Computed values

| Formula | Symmetry | System | Method | Remark | Result |
|---|---|---|---|---|---|
| substitutional Sb on the Mo site in amorphous MoN | - | averaged over sites | r²SCAN | not checked against measurements; a learned potential made the glass; other atoms move most in some hops; some hops don't start from their lowest state; sites were chosen for an easy hop of the host's atom | ΔE‡ for the hop into a neighboring Mo vacancy 0.54 eV |
| fully passivated Si(100)-2×1 with one NH2 on each dimer atom along one side of the row and one H on each along the other | - | band of the antisymmetric deformation of CH3 bonded to C (mixed with the antisymmetric deformation of CH3 bonded to N; scissor of CH2 bonded to C and N; 7 modes per cell) at the reacting site after the step N-H* + Hf(NEtMe)4 → N-Hf(NEtMe)3* + HNEtMe, in-plane cell area of 1.2 nm² | GGA-PBEsol | not checked against measurements; the product may have lower forms; rough, from few k-points | integrated IR absorption intensity per cell, summed over both in-plane polarisations 45 km/mol |
| SiO2 (amorphous, ordinary density, from bond switching) | - | reaction Si-O + H2 → Si-H + H-O of one molecule with one Si-O bond, at one typical 1.6 Å bond of the attacked SiO4 unit, leaving O shared by 2 Si with a bond angle of 147°, transition-state values | r2SCAN+rVV10 | the glass is a bond-switching model | Bader charge on the attacked Si atom 3.22 e; q_Bader(leaving O) -1.53 e; AIM charge on the attacking hydrogen atom from the reactant molecule -0.61 e; net atomic charge of the transferred H from Bader analysis 0.56 e |
| Ru(0001)-(2×2) with 0.25 ML of O in hcp sites | - | C atom (bonded to 3 H and C; one of 2 alike) of intact adsorbed SiH3(NEt2), at a coverage of 0.99/nm² | r2SCAN on r2SCAN+rVV10 geometries | at best metastable, as a reacted form is lower; the hole is probably overscreened in this small cell | net Bader charge of the core-ionized carbon atom, core-hole charge included -1.13 e; Bader electrons gained by the adsorbate upon core-hole creation (overestimates the charge transfer) 0.31 |
| Co thermal ALD on Co(0001) with CoCl2 as the precursor and HCOOH as the co-reactant | - | doses: 10 Pa for 2 s then 100 Pa for 10 s, with 5 s purges | a mean-field microkinetic model on rev-vdW-DF2 (worse than guessing on published processes) | this model missed its lab check; growth may be false or begin too cold, as the functionals may put it too far downhill; may miss an oxide, with no Hubbard U; no growth of Co, with solid CoCl2 favoured; growth may be false, as a reactant would probably just condense | net areal density of Co atoms added per cycle at 200 °C 0.00 atoms/nm² |
| loss of Cl⁺ from gas-phase ZrCl3(NiPr2)⁺ leaving neutral ZrCl2(NiPr2) | - | - | ωB97M-V//ωB97X-D3(BJ) | not checked against measurements | dissociation energy D_0 9.83 eV |
| gas-phase dissociative ionization e⁻ + MgCp2(NH3) → MgCp2 + NH3⁺ + 2 e⁻ | - | - | ωB97M-V//ωB97X-D3(BJ) | not checked against measurements | thermodynamic threshold energy at 0 K 10.49 eV |
| 4H-SiC | P63mc | Cl on C's site next to vanadium (V, which isn't a vacancy) on Si's site, 4H polytype, charge +2, spin 1, on the quasi-cubic site of C and the quasi-cubic site of Si, about C3v symmetry, nucleus: Si with 4 C at 1.85 to 1.93 Å, 2.68 Å from the atom with the most spin, mean of 3 alike | PBEsol on HSE06 geometries | - | spin density integrated over the atom's Voronoi cell 0.025 electrons |
| non-crystalline Al2O3 layer over a non-crystalline InGaZnO4 underlayer | - | O atom (bonded to 1 S at 1.71 Å, 1 Al at 1.84 Å and 1 In at 2.15 Å; bonded to the added S; at the interface) at an O vacancy with added S (charge +2; 0.7 Å into the amorphous InGaZnO4 from the interface) in a stack | HSE06 | one small model of the interface; includes a wider rearrangement of the stack; atoms move off their sites | ground-state intrinsic atomic orbital (IAO) charge on the oxygen atom -0.76 e |
| gaseous Fe(CO)3(thf) | - | name: tricarbonyl(tetrahydrofuran)iron | binary-encounter-Bethe (BEB) theory on Hartree-Fock orbitals with an ωB97M-V threshold | not checked against measurements | Maxwellian electron-impact ionization rate coefficient at Te = 2 eV 9.6e-16 m³/s; Maxwellian electron-impact ionization rate coefficient at Te = 3 eV 4.7e-15 m³/s; Maxwellian electron-impact ionization rate coefficient at Te = 5 eV 2.4e-14 m³/s; Maxwellian electron-impact ionization rate coefficient at Te = 10 eV 1.2e-13 m³/s |
| aqueous [GaF3(OH)(H2O)]⁻ ion | - | singlet trigonal-bipyramidal complex | ωB97M-V/SMD//B3LYP-D4 with no outer waters | - | lowest Ga–F Wiberg bond index 0.51; highest Wiberg bond index (WBI) between Ga and F 0.53; Ga–hydroxido Wiberg BO 0.67; Wiberg bond index for Ga–O(aqua) 0.23 |
| half a monolayer of O in threefold-hollow sites on Mo(110), 2×1 | - | band of the in-plane vibration of H bonded to three Mo (mixed with the up-and-down vibration of H bonded to three Mo; the higher in wavenumber of 2 such; one mode per cell) at the reacting site after the step H2O → OH* + H* (H2O dissociates at a bond to H), in-plane cell area of 1.1 nm² | GGA-PBEsol | not checked against measurements; the product may have lower forms | IIR per cell (E ⊥ surface) 0.6 km/mol |
| magnesium oxide | - | N-vacancy pair (N_O–V_O), charge +2, spin 1/2, about C2 symmetry, nucleus: Mg with 5 O at 2.08 to 2.13 Å and 1 N at 2.22 Å, 2.22 Å from the atom with the most spin, mean of 2 alike | PBEsol on HSE06 geometries | - | spin density integrated over the atom's Voronoi cell -0.003 electrons |
| the reaction Cu(CH3C(O)CHC(CH2)O)(acac)* → Cu(acac)* + CH3C(O)CHC(CH2)O* on Al/Cu-terminated θ-CuAl2(101) | - | acac: acetylacetonate | optB88-vdW//rev-vdW-DF2 | this method puts whole depositions too far uphill | reaction energy with each species adsorbed separately -0.50 eV |
| adsorbate-free hexagonal La2O3(0001) | - | O atom (in CHO2; bonded to C, and to 2 La of the surface) of reacted HCOOH (split into CHO2 (on La) and H (on O)), at a coverage of 0.83/nm² | HSE06 ΔSCF on r2SCAN+rVV10 geometries | not checked against measurements; other products may be lower; a little less sure, as it converged slowly | O 1s core-electron binding energy shift (ΔCEBE) relative to O bound to C in an isolated HCOOH molecule -2.58 eV |
| Mg-Zr co-doped wurtzite AlN with 8.33% Mg and 8.33% Zr on the cation sites | - | (0001) epitaxial film, 0% biaxial strain, alloy modeled by one Al40Mg4Zr4N48 SQS, polarization reversal of 48 formula units along the lowest path found without constraints | HSE06 on r2SCAN+rVV10 geometries | not checked against measurements | polarisation switching barrier 80.0 meV per formula unit |